{"formula": "Ag2In2Zr2Te5Se", "sg": "Pm", "xc": "PBEsol", "ΔEf [eV per atom]": -0.5}
{"formula": "Ca4Sr2TeSe5", "sg": "C2, monoclinic", "xc": "MS0", "ΔEf [eV per atom]": -2.1}
{"formula": "Cd3Hg2Te5", "sg": "I-4m2", "xc": "LDA+SOC", "remark": "doubtful: it includes the strain energy of another functional's geometry", "ΔEf [eV per atom]": -0.3}
{"formula": "intermetallic Mg2Pd2Zn", "sg": "Immm, orthorhombic", "xc": "HSE06", "ΔEf [eV per atom]": -0.7}